formula, symmetry, functional, result
RhPd3As2, Ibam, DFT-r2SCAN, As 4p electron count per atom (filled states) 3.4; EF-referenced center of mass of the occupied As 4p partial DOS -5.22 eV
glycine sodium nitrate, Cc, DFT-r2SCAN, C 2p electron count per atom (filled states) 2.3; centre of gravity of the occupied C 2p states with respect to the top of the valence band -5.49 eV; O 2p electron count per atom (filled states) 4.6; centre of gravity of the occupied O 2p states with respect to the top of the valence band -2.97 eV; N 2p electron count per atom (filled states) 2.8; centre of gravity of the occupied N 2p states with respect to the top of the valence band -7.43 eV
MgPtCuIn, F-43m, DFT-r2SCAN, In 5p electron count per atom (filled states) 2.9; EF-referenced center of mass of the occupied In 5p partial DOS -3.66 eV
Li2PuPN, I4/mcm, DFT-r2SCAN, N 2p electron count per atom (filled states) 4.0; centre of gravity of the occupied N 2p states with respect to the top of the valence band -2.70 eV
Ca3PdAg2, P4/mmm, DFT-r2SCAN, Pd 4d electron count per atom (filled states) 9.7; EF-referenced center of mass of the occupied Pd 4d partial DOS -2.81 eV; Ag 4d electron count per atom (filled states) 9.9; EF-referenced center of mass of the occupied Ag 4d partial DOS -5.10 eV
TaMoMn4, F-43m, DFT-r2SCAN, Ta 5d electron count per atom (filled states) 4.1; EF-referenced center of mass of the occupied Ta 5d partial DOS -2.19 eV; Mo 4d electron count per atom (filled states) 5.5; EF-referenced center of mass of the occupied Mo 4d partial DOS -2.02 eV; Mn 3d electron count per atom (filled states) 5.7; EF-referenced center of mass of the occupied Mn 3d partial DOS -2.92 eV
K3Tl3CdI8, R-3m, r2SCAN+rVV10, K 3p electron count per atom (filled states) 6.0; centre of gravity of the occupied K 3p states with respect to the top of the valence band -12.98 eV; Tl 6s electron count per atom (filled states) 2.0; centre of gravity of the occupied Tl 6s states with respect to the top of the valence band -3.84 eV; Tl 6p electron count per atom (filled states) 0.9; Cd 4d electron count per atom (filled states) 10
C7H13Cl2Mo2NO6, P-1, r2SCAN+rVV10, N 2p electron count per atom (filled states) 2.8; centre of gravity of the occupied N 2p states with respect to the top of the valence band -6.66 eV; H 1s electron count per atom (filled states) 0.6; centre of gravity of the occupied H 1s states with respect to the top of the valence band -5.98 eV; Mo 4d electron count per atom (filled states) 3.7; centre of gravity of the occupied Mo 4d states with respect to the top of the valence band -4.24 eV
Ti8PdSi2Bi4, I-42m, DFT-r2SCAN, Ti 3d electron count per atom (filled states) 3.0; EF-referenced center of mass of the occupied Ti 3d partial DOS -1.55 eV; Pd 4d electron count per atom (filled states) 9.4; EF-referenced center of mass of the occupied Pd 4d partial DOS -3.10 eV; Si 3p electron count per atom (filled states) 3.1; EF-referenced center of mass of the occupied Si 3p partial DOS -3.75 eV
Ca2CoSi, Fmm2, r2SCAN+rVV10, Co 3d electron count per atom (filled states) 8.1; EF-referenced center of mass of the occupied Co 3d partial DOS -1.59 eV; Si 3p electron count per atom (filled states) 3.6; EF-referenced center of mass of the occupied Si 3p partial DOS -2.74 eV
LaBiCu2O2S2, P4mm, DFT-r2SCAN, S 3p electron count per atom (filled states) 4.9; centre of gravity of the occupied S 3p states with respect to the top of the valence band -3.71 eV
La2GdMg3Rh2Pt, Amm2, DFT-r2SCAN, La 5d electron count per atom (filled states) 2.4; EF-referenced center of mass of the occupied La 5d partial DOS -2.20 eV; La 4f electron count per atom (filled states) 0.2; EF-referenced center of mass of the occupied La 4f partial DOS -1.78 eV; Gd 5d electron count per atom (filled states) 2.2; EF-referenced center of mass of the occupied Gd 5d partial DOS -2.18 eV